First-principles data

methylated amorphous SiO2 (a model of SiOCH), with 2.8 Si-CH3 and 1.4 OH per nm², carrying the product of O-H* + Ru(EtCp)2 → O-Ru(EtCp)* + EtCpH, H2 adsorbed, at a gas pressure of 10 Pa, in a 1.45 nm² simulation cell
functional: transition-state theory on rev-vdW-DF2//r²SCAN+rVV10
remark: not checked against measurements; one patch of a glass that a learned potential made; the precursor's own reaction is doubtful; the slab may have a lower form
log10 of the equilibrium fractional coverage by the intact molecule at 250 °C, ignoring reactions: -6.9

AlN(0001) with three NH2 and one NH3 per four surface Al atoms, bis(tert-butylimido)bis(dimethylamido)molybdenum adsorbed, at a gas pressure of 10 Pa, in a 1.00 nm² simulation cell
functional: transition-state theory on optB88-vdW//r²SCAN+rVV10
remark: not checked against measurements; crowded by its periodic images; the polar slab has an unscreened field
log10 of the equilibrium fractional coverage by the intact molecule at 250 °C, ignoring reactions: -3.4